First-principles data

We ran GGA-PBE on Mn2ZnTe3 (space group P-3m1) (-1.5% uniaxial strain along [0001]) and found that its electronic density of states near the Fermi level (within about 0.2 eV) is 0.458 states/eV per atom, its DOS spin polarization near E_F is 8.83 % and its largest atomic spin magnetic moment is 4.165 μ_B. When LiNbOH3 (space group P-1) is calculated with GGA-PBEsol (remark: doubtful: it includes the strain energy of another functional's geometry), the E_f is -0.72 eV/atom. We ran r2SCAN+rVV10 on V3AlC2 (space group P63/mmc) and found that its calculated band gap E_g is 0.00 eV. We ran GGA-PBEsol on ordered ZnS₀.₆Te₀.₄ (space group C2) (+3% strain along the [010] axis, no transverse cell relaxation) and found that its m_h* (harmonic average over directions) is 0.286 m_e, its ΔE vs. the undeformed cell is 5.478 meV atom⁻¹ and its uniaxial tensile stress (negative in compression) is 2.588 GPa.